Simulation summary

At the harmonic transition-state theory on rev-vdW-DF2 level, the reaction SiH2OCH(CH3)2* → CH3CH(CH3)O* + SiH2* on Si-terminated C54-TiSi2(111) (remark: this method missed its lab check on barriers) shows a log10 of the forward rate constant in s⁻¹ at 200 °C of 9.6, a log10 of the forward rate constant in s⁻¹ at 300 °C of 10.2, a log10 of the forward rate constant in s⁻¹ at 400 °C of 10.7 and a log10 of the reverse rate coefficient in s⁻¹ per surface site at 300 °C, for unit coverages of the reacting species of 11.2.